Formula; Space group; Case; Theory; Result
YCo2Ga5; Immm; -; DFT-r2SCAN; "electron occupation of the 4d subshell per yttrium atom 2.0; EF-referenced center of mass of the occupied Y 4d partial DOS -2.48 eV; electron occupation of the 3d subshell per cobalt atom 8.0; EF-referenced center of mass of the occupied Co 3d partial DOS -1.55 eV; electron occupation of the 4s subshell per gallium atom 1.1; EF-referenced center of mass of the occupied Ga 4s partial DOS -6.72 eV"
C20H36N6NiS2; P-1; -; r2SCAN+rVV10 shifted to the HSE06 gap; "principal refractive index at 589 nm (51° from b) 1.64; principal refractive index at 589 nm (44° from b) 1.72; principal index of refraction at λ = 589 nm with vibration direction 31° from c 1.93"
Ti2Fe3Ge; P63/mmc; -; DFT-r2SCAN; interband ε2 averaged over 800–2500 nm 48
NiIrB; Fdd2; -; DFT-r2SCAN; volume per atom 11.1 Å^3/atom
CaRuIrB2; I-4m2; -; DFT-r2SCAN; "Ir–B nearest-neighbor distance 2.09 Å; Ru–B nearest-neighbor distance 2.09 Å; Ca–B nearest-neighbor distance 3.10 Å"
C15H13F2NO4; P-1; -; r2SCAN+rVV10 shifted to the HSE06 gap; "long-wavelength limit of the optical refractive index n∞ 1.77; electronic part of the relative permittivity (εel) 3.13; index of refraction at 589 nm 1.84; optical anisotropy Δn in the long-wavelength limit 0.389; birefringence at a wavelength of 589 nm 0.500; Vd 12"
AgCuSbTe3; P21/m; -; r2SCAN+rVV10; "electron occupation of the 5p subshell per antimony atom 2.9; electron occupation of the 5s subshell per tellurium atom 1.9; EF-referenced center of mass of the occupied Te 5s partial DOS -11.30 eV; electron occupation of the 5p subshell per tellurium atom 4.4; EF-referenced center of mass of the occupied Te 5p partial DOS -2.87 eV"
Y6GeSe2S3; C2/m; -; DFT-r2SCAN; "stiffness matrix element C44 72.7 GPa; stiffness matrix element C55 72.5 GPa; stiffness matrix element C66 53.7 GPa; stiffness matrix element C15 -24.2 GPa; stiffness matrix element C25 24.1 GPa; stiffness matrix element C35 0.5 GPa"
Ba3CaIrO6; R-3c; -; DFT-r2SCAN; "Bader volume averaged over Ba sites 23.3 Å^3; Bader volume averaged over Ca sites 12.1 Å^3; Bader volume averaged over Ir sites 12.2 Å^3; Bader volume averaged over O sites 14.0 Å^3"
Ag2Zn6Ga3; P-1; -; DFT-r2SCAN; "Bader volume averaged over Ag sites 18.1 Å^3; Bader volume averaged over Zn sites 14.6 Å^3; Bader volume averaged over Ga sites 16.7 Å^3"
CaCuO2; Pnma; -; r2SCAN+U; magnetic moment 0.00 Bohr magnetons per atom
YNi4Sn; Cmmm; -; DFT-r2SCAN; "electric field gradient Vzz at Y 7.30 ×10²¹ V/m²; yttrium electric field gradient (EFG) asymmetry parameter 0.71; electric field gradient Vzz at Sn -8.18 ×10²¹ V/m²; tin electric field gradient (EFG) asymmetry parameter 0.16"
Li4CoCrO6; C2; -; DFT-HSE06; computed VBM–CBM gap 2.36 eV
Pb2InNpBr8; P2/m; -; r2SCAN+U; "energy separation between the spin-up and spin-down valence band maxima 0.07 eV; spin splitting between the conduction band edges 0.06 eV"
Y6BiSb2As3; C2/m; 121Sb Mössbauer spectrum; r2SCAN+rVV10; "Sb isomer shift relative to InSb 1.45 mm/s; quadrupole coupling eQV_zz at the Sb site -0.06 mm/s"
TiWIr6; P4/mmm; -; DFT-r2SCAN; "electric field gradient Vzz at Ti -0.20 ×10²¹ V/m²; titanium electric field gradient (EFG) asymmetry parameter 0.00; Ti quadrupolar coupling magnitude 1.18 MHz; highest NQR transition frequency for Ti 0.253 MHz; electric field gradient Vzz at W 1.44 ×10²¹ V/m²; tungsten electric field gradient (EFG) asymmetry parameter 0.00"